First-principles data

According to r2SCAN+D3(BJ), Li4AgCl5 [R-3m] (uniaxially strained by +2% along [11-20]) (remark: doubtful) has a hole conductivity effective mass (directional harmonic mean) of 3.006 mₑ. At the GFN1-xTB (tight binding) level, GeSi5N8 [Pm] (biaxially strained by -0.75% in the (001) plane) shows a hole conductivity effective mass (directional harmonic mean) of 1.865 mₑ, a strain energy Es of 1.309 meV per atom and a mean in-plane stress σ∥ (positive = tensile) of -2.438 GPa. At the PBE level, ZrSiC2 [P3m1] (remark: doubtful) shows a hole conductivity effective mass (directional harmonic mean) of 0.758 mₑ. At the PBEsol level, WTeMo2O12 [Cm] (biaxially strained by -1.5% in the (001) plane) (remark: doubtful) shows a hole conductivity effective mass (directional harmonic mean) of 1.550 mₑ and a strain energy Es of 8.497 meV per atom.